First-principles data

crystal; case; functional; remark; nuclear quadrupole coupling constant C_Q of ¹⁷O [MHz]; quadrupolar asymmetry parameter η_Q
InGaZnO4 (amorphous); "O atom (bonded to 1 In, 1 Ga and 1 Zn; 3.40 Å from the defect) at an O vacancy holding one H (charge -1; as H on metal; the missing O was bonded to 3 In and 1 Zn; nearest metals Zn at 1.5 Å, Zn at 1.7 Å, Zn at 1.8 Å, Zn at 2.4 Å and Zn at 3.2 Å)"; r²SCAN; "such values missed their lab check; a learned potential made the glass; metals trap two of the electrons, and in HSE06 such forms are almost never as stable as charge +1; includes a lasting rearrangement of the glass"; 4.58; 0.30